{"formula": "Al8SbAs7", "sg": "F-43m", "case": "N on Sb's site, an ordered alloy, with the pure elements as reservoirs", "xc": "rev-vdW-DF2 with HSE06 band edges", "remark": "not checked against measurements", "midgap formation energy [eV]": -1.59, "most stable charge state with the Fermi level at midgap [e]": 0.00}
{"formula": "hydroxylated hexagonal La2O3(0001) (10.0 OH/nm²)", "case": "surface O atom (bonded to H and 2 La, and to Si of the adsorbate; donating an H bond to O; 0.2 Å above the adsorbate-free surface's top heavy atom) beside the adsorbed product of the step O-H* + Si2Cl6 → O-Si(SiCl3)Cl2* + HCl (SiCl3 = trichlorosilyl), coverage 0.83 per nm²", "xc": "r²SCAN ΔSCF on r²SCAN+rVV10 geometries", "remark": "its lab check passed, but had no case like this; one of several forms of this termination; the surface is metastable, as it has a lower form; the substrate's O line converged slowly; the product may have lower forms; a little less sure, as it converged slowly", "O 1s core-level shift with respect to the substrate line [eV]": 3.25, "O 1s XPS shift due to final-state effects, measured from the substrate's own peak [eV]": 1.23}
{"formula": "Hf(NMe2)4 on bare ZrN(100)", "case": "coverage 0.73 per nm², intact", "xc": "vdW-DF2", "d_min(Hf_ads-N_surf) [Å]": 2.41}
{"formula": "Cu (copper)", "sg": "Fm-3m, cubic", "case": "interstitial O paired with Mn substituting for Cu, 108-site supercell, 1.85 Å apart, sharing 3 host neighbours, O beside 3 Cu", "xc": "r²SCAN", "relaxation volume difference ΔΩ_rel (pair minus sum of isolated defects) [Å3]": 1.8, "max. displacement of a matrix atom [Å]": 0.36, "Bader charge on Mn [e]": 0.89, "minimum Mn-Cu distance [Å]": 2.52, "Mn off-site displacement [Å]": 0.06, "Bader charge on O [e]": -1.09}
{"formula": "NbP (niobium phosphide)", "sg": "I4_1md, tetragonal", "case": "freestanding 0.67-nm-thick (100)-oriented thin film, 4 atomic layers, with 2.6 H atoms/nm² adsorbed in an ordered layer on the top face, 300 K, current along [001]", "xc": "r²SCAN", "remark": "not checked against measurements", "width-normalised Sharvin conductance G_Sh/W [G₀/nm]": 2.57, "G_ballistic/A [×10¹⁵ S/m²]": 0.297, "area-normalized ballistic conductance relative to bulk": 11.8, "conductivity relative to bulk at the same constant relaxation time": 11.9, "fraction of the adsorbate-free film's ballistic conductance along the same lattice direction": 1.08}
{"formula": "amorphous indium-zinc oxide (1:5 In:Zn)", "case": "O atom (bonded to 1 In and 3 Zn; to 1 In and 2 Zn without the defect; 3.12 Å from the defect) at an O vacancy (charge 0; the missing O was bonded to 1 In and 3 Zn; nearest metals Zn at 1.7 Å, In at 1.8 Å, Zn at 2.1 Å, Zn at 2.2 Å and Zn at 3.2 Å)", "xc": "r²SCAN", "remark": "not checked against measurements; a learned potential made the glass; includes a lasting rearrangement of the glass; with the core hole its sign may differ", "ΔE_B(O 1s, initial state) with respect to the pristine-film O average [eV]": -0.14, "initial-state chemical shift of the O 1s XPS binding energy from the same atom's defect-free value [eV]": 0.06}
{"formula": "Al2O3 on 4H-SiC(0001)", "case": "O atom (bonded to 1 Si at 1.70 Å and 2 Al at 1.90 to 1.96 Å; 2.7 Å from the defect's centre; 0.8 Å into the amorphous Al2O3 from the interface at the Si face (0001) of 4H-SiC) at interstitial H (charge -1; 2.8 Å into the amorphous Al2O3 from the interface at the Si face (0001) of 4H-SiC) in a stack", "xc": "HSE", "remark": "one small model of the interface; includes a wider rearrangement of the stack; atoms move off their sites", "ground-state IAO charge of O [e]": -0.85}
{"formula": "a bilayer of GaSe-type Ga2SSe (Se-Ga-Ga-S from the bottom) on HfS2 midway between AbC AbbA and AbC BccB stacking", "case": "sites lettered from the bottom, anions in capitals, strained to a common lattice", "xc": "rev-vdW-DF2", "remark": "not checked against measurements; sensitive to the choice of valence shells", "energy relative to AbC AbbA stacking [meV per unit cell]": 18.88, "spacing of the atomic planes bounding the van der Waals gap [Å]": 3.215}
{"formula": "Ag substituting for Al at the Σ5 (310)[001] symmetric tilt grain boundary in L12 Al3Sc", "case": "1.89 solute atoms per nm²", "xc": "r²SCAN + Landauer transport", "remark": "this method missed its lab check on pure metals' clean boundaries; may not be converged", "change in specific resistance relative to the clean grain boundary [fΩ m²]": 0.17, "specific resistance (resistance × area) [fΩ m²]": 1.96, "1 − T̄ (T̄ = mean electron transmission probability) [%]": 53.1, "ballistic Landauer conductance per unit area [×10¹⁵ S/m²]": 0.2709}
{"formula": "amorphous indium-gallium oxide (1:1 In:Ga)", "case": "O atom (bonded to 1 In and 2 Ga; 2.93 Å from the defect) at an O vacancy holding one H (charge -1; as H on metal; the missing O was bonded to 1 In and 2 Ga; nearest metals Ga at 1.6 Å, Ga at 1.6 Å, In at 2.3 Å, In at 3.4 Å and Ga at 3.6 Å)", "xc": "r²SCAN", "remark": "not checked against measurements; a learned potential made the glass; metals trap two of the electrons, and in HSE06 such forms are almost never as stable as charge +1; without the cell's charged background, about 0.2 eV higher per unit of positive charge; with the core hole its sign may differ", "ΔE_B(O 1s, initial state) with respect to the pristine-film O average [eV]": -0.42, "initial-state chemical shift of the O 1s XPS binding energy from the same atom's defect-free value [eV]": -0.22}
{"formula": "β-silicon nitride", "case": "C_{Si}-Hf_{Si} pair, net spin 0 μB at charge 0 and 1 μB at charge -1", "xc": "HISS", "remark": "such values missed their lab check", "Franck–Condon relaxation energy in charge state 0 after a vertical transition from charge state -1 [eV]": 1.09, "S_HR in charge state 0, from the geometry of charge state -1": 18, "effective vibrational quantum ħΩ at charge 0 along the generalized coordinate Q between charge states 0 and -1 [meV]": 54, "Franck–Condon relaxation energy in charge state -1 after a vertical transition from charge state 0 [eV]": 0.85, "S_HR in charge state -1, from the geometry of charge state 0": 15, "effective vibrational quantum ħΩ at charge -1 along the generalized coordinate Q between charge states 0 and -1 [meV]": 48}
{"formula": "m-HfO2(-111) chlorinated to 9.2 Cl per nm²", "case": "reaction Hf* + 4 Cl* + 2 CH3COOH(g) → Hf vacancy + HfCl2(CH3COO)2(g) + 2 HCl(g) at a top Hf atom (originally bonded to 4 O and 3 Cl), 1.31 nm² cell", "xc": "ωB97M-V//r²SCAN+rVV10", "remark": "r2SCAN+rVV10 missed its lab check on which materials etch; includes the strain of a crowded layer; may include a rearrangement of the surface", "total reaction energy per atom removed [eV]": 1.44}
{"formula": "adsorbed H atom on the Si-terminated NbSi2(10-12) surface precovered with 6.5 Br atoms/nm²", "case": "1.53 nm² cell", "xc": "rev-vdW-DF2", "remark": "this method missed its lab check on clean surfaces; the surface itself rearranges", "ΔE_form, H2(g) reference [eV]": -0.19, "change in adsorption energy relative to the clean surface (positive = weaker binding) [eV]": 0.26}
{"formula": "adsorbate-free RuAl(110)", "case": "ordered monolayer of the carboxylic acid C12H22O2 (R-COOH → RCOO* + ½ H2, R = undec-10-enyl), 5.32 molecules per nm², 2 per cell", "xc": "optB88-vdW on rev-vdW-DF2 geometries", "remark": "not checked against measurements; r2SCAN+rVV10's magnetism here may be an artefact; noisy by about 0.05 eV", "WF of the uncoated surface [eV]": 4.92}
{"formula": "the gas-phase dissociative electron attachment e⁻ + Ru(allyl)Br(CO) → Ru(allyl)(CO)⁻ + Br", "xc": "CCSD(T)//ωB97X-D3(BJ)", "remark": "not checked against measurements; some of this molecule's thresholds have a large triples correction; a ground state's spin is unsure", "minimum energy thermochemically required for the reaction at 0 K [eV]": 2.34}
{"formula": "CCCHCHCO adsorbed on Rh(100)", "xc": "optB88-vdW//rev-vdW-DF2", "remark": "the same calculation in rev-vdW-DF2 missed its lab check", "E_form (ref. CH4(g), H2O(g), H2(g)) [eV]": 5.09}